DFT results

Q: What does HSE06-D3(BJ) on r2SCAN+rVV10 geometries give for 2L-CdI₂ (antiparallel, AbC AcB → AbC BaC sliding) (sites lettered from the bottom, anions in capitals) (remark: not checked against measurements)?
A: The electrostatic potential step change (top − bottom, in vacuum) is -6.5 mV and the half the magnitude of the change in 2D out-of-plane polarization on switching is 0.029 pC/m.

Q: What does DFT (LDA) give for SnSSe over ZrSe₂ (S, Sn and Se planes from the bottom up) under AbC AcB-to-AbC BaC sliding (sites lettered from the bottom, anions in capitals, strained to a common lattice) (remark: not checked against measurements; rough, as the gap is nearly or fully closed)?
A: The electrostatic potential step change (top − bottom, in vacuum) is -190.2 mV, the half the magnitude of the change in 2D out-of-plane polarization on switching is 0.842 pC/m, the energy barrier to interlayer sliding away from AbC AcB stacking is 27.24 meV per unit cell, the interlayer sliding barrier per area (AbC AcB start) is 2.295 meV/Å², the energy barrier to interlayer sliding away from AbC BaC stacking is 8.02 meV per unit cell and the max. interlayer shear stress τ_max leaving AbC AcB stacking order is 482 MPa.

Q: What does HSE06-D3(BJ) on r2SCAN+rVV10 geometries give for an antiparallel bilayer of GaSe-type InS on SnSe2 sliding from AbC AccA to AbC BaaB stacking (sites lettered from the bottom, anions in capitals, strained to a common lattice) (remark: not checked against measurements)?
A: The electrostatic potential step change (top − bottom, in vacuum) is -18.5 mV and the half the magnitude of the change in 2D out-of-plane polarization on switching is 0.082 pC/m.

Q: What does HSE06-D3(BJ) on r2SCAN+rVV10 geometries give for a ZrSSe (S-Zr-Se from the bottom) on HfSe₂ bilayer sliding from AbC AbC to AbC BcA stacking (sites lettered from the bottom, anions in capitals, strained to a common lattice) (remark: not checked against measurements)?
A: The electrostatic potential step change (top − bottom, in vacuum) is -39.7 mV and the half the magnitude of the change in 2D out-of-plane polarization on switching is 0.176 pC/m.

Q: What does HSE06-D3(BJ) on r2SCAN+rVV10 geometries give for the AbBcA BaCcB → AbBcA CbAaC slide of an α-In₂Se₃-type In₂S₃ bilayer, upper layer fourfold side up, lower fourfold side down (at -2% biaxial strain, sites lettered from the bottom, anions in capitals) (remark: not checked against measurements; a layer's own planes slip at some shifts, so it may keep its form only by symmetry)?
A: The electrostatic potential step change (top − bottom, in vacuum) is 6.7 mV and the half the magnitude of the change in 2D out-of-plane polarization on switching is 0.030 pC/m.

Task: estimate the HSE06-D3(BJ) on r2SCAN+rVV10 geometries result for the AbBcBbA BcCaCcB → AbBcBbA CaAbAaC interlayer slide in parallel bilayer WSi₂N₄ (at +4% biaxial strain, sites lettered from the bottom, anions in capitals) (remark: not checked against measurements).
Answer: electrostatic potential step change (top − bottom, in vacuum) -398.8 mV and half the magnitude of the change in 2D out-of-plane polarization on switching 1.766 pC/m

Task: estimate the HSE06-D3(BJ) on r2SCAN+rVV10 geometries result for a SnSSe (Se-Sn-S from the bottom) on SnS₂ bilayer sliding from AbC AbC to AbC BcA stacking (sites lettered from the bottom, anions in capitals, strained to a common lattice) (remark: not checked against measurements).
Answer: electrostatic potential step change (top − bottom, in vacuum) -29.3 mV and half the magnitude of the change in 2D out-of-plane polarization on switching 0.130 pC/m